Computed values

Compound, Symmetry, Case, Theory, Remark, Vacancy trapping energy of interstitial iodine neglecting zero-point energy (positive when trapping is favorable) [eV], "Trapping energy of interstitial iodine at the vacancy (positive if trapping is favourable, including r2SCAN zero-point energy) [eV]"
AlIr, "Pm-3m, cubic", "one I atom captured by the Ir monovacancy, 8 Al and 6 Ir around the iodine atom", RPBE on rescaled r2SCAN geometries, "not checked against measurements; the real crystal is probably full of vacancies, unlike this ideal one; the small cell strains the interstitial, raising its energy", 5.76, 5.77
AlTiN2, "I41/amd, tetragonal", "one I atom captured by the Al monovacancy, I next to 6 N and 1 Ti, one Ti atom moved from its own site to a site of Al", RPBE on rescaled r2SCAN geometries, "not checked against measurements; the small cell strains the interstitial, raising its energy; the lone vacancy reconstructs, with one Ti atom moved from its own site to a site of Al", 3.68, 3.69
rhodium monosilicide (RhSi), "Pnma, orthorhombic", "one I atom captured by the Rh monovacancy, 5 Rh and 5 Si around I, with one Si hop giving V_Si + Si_Rh", PBEsol on rescaled r2SCAN geometries, "not checked against measurements; the lowest interstitial has a host atom off its site, which may take a high barrier to reach; the small cell strains the interstitial, raising its energy", 2.96, 2.96